DFT results

Formula	Symmetry	System	Theory	Remark	Voronoi spin population of the atom [electrons]
baddeleyite (ZrO$_2$)	-	Va$_{O}$–Nb$_{Zr}$ pair, charge -2, spin 1/2, on the O site with 4 Zr at a mean 2.21 Å, about C1 symmetry, nucleus: Zr with 6 O at 2.02 to 2.35 Å, 3.13 Å from the atom with the most spin	DD-PBE0 on HSE06 geometries	-	-0.041
C	Fd-3m	Ru on C's site, charge +1, spin 1/2, about D2d symmetry, nucleus: C with 4 C at 1.53 to 1.55 Å, 3.92 Å from the atom with the most spin, mean of 4 alike	r2SCAN on HSE06 geometries	not a gapped ground state in this method	0.006
monoclinic HfO$_2$	-	H$_{i}$–W$_{Hf}$ pair, charge 0, spin 1/2, about C1 symmetry, nucleus: Hf with 7 O at 2.04 to 2.26 Å, 3.34 Å from the atom with the most spin	DD-PBE0 on HSE06 geometries	-	0.006
3C-SiC	-	Zn$_{Si}$ defect, 3C polytype, charge 0, spin 1, about C3v symmetry, nucleus: Si with 4 C at 1.87 to 1.90 Å, 1.87 Å from the atom with the most spin, mean of 6 alike	PBEsol on HSE06 geometries	-	0.013